Task: estimate the MS1 result for substitutional Ge on the W site (GeW) in D019 WIr3 (substitution level 1/6).
Answer: electronic density of states near the Fermi level (within about 0.4 eV) 0.476 states/eV per atom

Q: What does PET-OMat-S (machine-learned potential) give for Rh2CoSb (I4/mmm)?
A: The enthalpy of formation is -0.16 eV per atom.

Q: What does HSE06 give for In substituting for Mg in Rb3MgH5 (I4/mcm) (1 in 4) (remark: doubtful: it includes the strain energy of another functional's geometry)?
A: The substitution energy is 2.53 eV.

Task: estimate the HISS result for orthorhombic ordered Hf0.5Ti0.5Se2 (Imma).
Answer: computed E_gap 0.49 eV

Q: What does HSE06 give for substitutional vanadium on the Si site (site 1 of 2) in monoclinic silica (SiO2) (C2/c) (16.7% V doping)?
A: The cell parameter a is 14.26 Å, the b is 5.015 Å, the unit-cell parameter c is 9.147 Å, the ⟨d_NN⟩ (dopant site, 4-fold coordination) is 1.762 Å and the atomic volume change ΔΩ/Ω_0 is 3.911 %.

Q: What does WC give for orthorhombic Cu5 Pt1 Sc6 (Cmmm)?
A: The electronic density of states near the Fermi level (within about 0.4 eV) is 0.765 states/eV per atom.

Q: What does optB88-vdW give for substitutional N on the S site (NS) (site 3 of 9) in a sheet of Hf3 S9 Te1 Zr2 (substitution level 1/18) (remark: doubtful)?
A: The E_vac − E_F is 6.23 eV.

Task: estimate the rMS-RPBEl result for neutral antisite Cu on the Y sublattice (CuY) in cubic Cu4 Mg1 Y1 (F-43m) (supercell of 24 atoms).
Answer: electronic density of states near the Fermi level (within about 0.4 eV) 0.464 states/eV per atom

Q: What does r2SCAN give for substitutional H on the O site (H_O) (next to 1 V) in cubic zirconium vanadate (ZrV2O7) (Pa-3) (substitution level 1/28)?
A: The net spin magnetic moment per cell is 1 Bohr magnetons and the largest atomic spin magnetic moment is 0.598 Bohr magnetons.

Q: What does HSE06 give for the neutral Si self-interstitial (Si_i) in monoclinic Ba3 Cu2 Si4 (C2/m) (supercell of 27 atoms)?
A: The electronic density of states near the Fermi level (within about 0.4 eV) is 0.303 states/eV per atom.

Task: estimate the BEEF-vdW result for monoclinic La8 P4 S3 (C2/m).
Answer: V/N 28.4 Å^3/atom

Q: What does MEAM (force field) give for the (11-20) surface of Co6Pd (R-3m) (5.0 Å film)?
A: The surface energy per unit area is 2.11 J m⁻².